DFT results

According to r²SCAN, the Al$_{4}$F$_{3}$N$_{3}$ (100) surface in C2, no. 5 (16.4 Å thick) has an electron affinity χ of 2.8 eV.
According to GGA-PBEsol, the Gd$_{2}$O$_{2}$Se (101) surface in I4/mmm, no. 139 (3.6 Å thick) has an electron affinity χ of 2.4 eV.
At the HSE06@PBE level, the cubic AsB (110) surface (15.2 Å thick) shows an electron affinity χ of 4.4 eV.
According to GGA-PBEsol, the AlAsIn$_{2}$Sb$_{2}$ (11-20) surface in P3m1, no. 156 (6.6 Å thick) has an electron affinity χ of 4.6 eV.
According to PBE0@PBE, a sheet of WSeTe in R3m (3 layers) (remark: doubtful: the step to a band edge, which was taken from another method's bands, may not hold here) has an electron affinity χ of 4.6 eV.
At the HSE06+D3(BJ) level, the (11-20) surface of InGaAs2 in P3m1 (8.4 Å film) shows an electron affinity χ of 3.7 eV.
At the GGA-PBE level, a free-standing 2D crystal of ordered As$_{2}$Se$_{1.5}$S$_{1.5}$ (remark: doubtful) shows an electron affinity χ of 3.7 eV.
At the optB88-vdW level, the ordered YSc$_{0.5}$In$_{0.5}$N$_{2}$ (010) surface in Cm, no. 8 (8.4 Å thick) shows an electron affinity χ of 2.5 eV.
According to GGA-PBE, the (110) face of orthorhombic tridymite (O$_{2}$Si) in C222$_{1}$, no. 20 (4.4 Å thick) has an electron affinity χ of 3.0 eV. Measurements on O2Si (amorphous) find an electron affinity of 0.9 eV (300 K, approximate).
At the PBE0@PBE level, the (11-20) surface of Mg2Zn2S3Se in P3m1 (3.9 Å film) shows an electron affinity χ of 2.7 eV.
According to LDA, a free-standing 2D crystal of Sc$_{2}$SeTe$_{2}$ in R3m, no. 160 (3-layer slab) (remark: doubtful) has an electron affinity χ of 5.0 eV.
According to WC, the zinc blende CdSe (110) surface (8.8 Å thick) has an electron affinity χ of 4.4 eV. In experiments on CdSe (P63mc), the electron affinity is 4.95 eV (approximate value).
According to PBE+D3, the ordered ZnSe$_{0.5}$Te$_{0.5}$ (11-20) surface in R3m, no. 160 (8.3 Å thick) has an electron affinity χ of 3.2 eV.
At the PBE+D3(BJ) level, a free-standing 2D crystal of MoSeTe in P-3m1, no. 164 (4-layer slab) shows an electron affinity χ of 4.4 eV.
According to PBE+D3(BJ), a sheet of SnGeS4 has an electron affinity χ of 5.3 eV.
At the PBE0@PBE level, a neutral Bi-on-Sb antisite in a sheet of Bi2Sb2SeTe5 (20-atom cell) shows an electron affinity χ of 4.1 eV.
At the GGA-PBE level, the CuPt-ordered In$_{0.5}$Al$_{0.5}$P (11-20) surface in R3m, no. 160 (8.1 Å thick) shows an electron affinity χ of 4.0 eV.
According to r²SCAN+rVV10, the (110) surface of rutile TiO2 in P42/mnm (9.6 Å film) has an electron affinity χ of 6.0 eV. When TiO2 (rutile, P42/mnm) is measured, the electron affinity is 4 eV.
At the PBE+D3 level, the 2H-AlP (11-20) surface (11.6 Å thick) shows an electron affinity χ of 3.8 eV.
At the HSE06@PBE level, the 3C-CSi (110) surface (4.6-Å-thick slab passivated with hydrogen) shows an electron affinity χ of 2.1 eV.
At the GGA-PBE level, a film with its surfaces parallel to the (001) planes of O$_{2}$Sn (thickness ≈ 8 Å, S substituted for the outermost O) shows an electron affinity χ of 5.7 eV.
According to HSE06@PBE, the monoclinic AlGaO$_{3}$ (100) surface (11.8 Å thick) has an electron affinity χ of 3.4 eV.
According to GGA-PBE, the MgO$_{3}$Si (001) surface in Pnma, no. 62 (4.8 Å thick) has an electron affinity χ of 2.7 eV.
According to PBE+SOC, the GaSe (11-20) surface in P6$_{3}$/mmc, no. 194 (7.7 Å thick) has an electron affinity χ of 4.3 eV. In experiments on GaSe (phase not stated), the electron affinity is 3.35 eV.
At the GGA-PBEsol level, the (11-20) surface of Mg3ZnO4 in R-3m (7.5 Å film) shows an electron affinity χ of 3.3 eV.
At the LDA level, a free-standing 2D crystal of Hf$_{2}$S$_{6}$Zr shows an electron affinity χ of 5.5 eV.
According to GGA-PBE, the (010) surface of TaNbO5 in P21/m (5.7 Å film) has an electron affinity χ of 3.7 eV.
At the PBE+D3(BJ) level, the β-N$_{4}$Si$_{3}$ (0001) surface (7.3 Å thick) shows an electron affinity χ of 3.9 eV. Experiment gives N4Si3 (amorphous) an electron affinity of 2.1 eV.
At the GGA-PBE level, the (001) surface of GeSiO4 in P21 (7.1 Å film) shows an electron affinity χ of 5.3 eV.
At the HSE06@PBE level, a free-standing 2D crystal of PtS$_{3}$SeSn in Pm, no. 6 (2-layer slab) (remark: doubtful) shows an electron affinity χ of 5.0 eV.
At the GGA-PBE level, the rock salt BaS (001) surface in Fm-3m, no. 225 (16.1 Å thick) shows an electron affinity χ of 2.1 eV. Experimentally, BaS (cubic, Fm-3m) has an electron affinity of 0.84 eV (800 K).
At the HSE level, the Pb$_{2}$SeSnTe$_{2}$ (10-10) surface in P-3m1, no. 164 (7.8 Å thick) shows an electron affinity χ of 4.0 eV.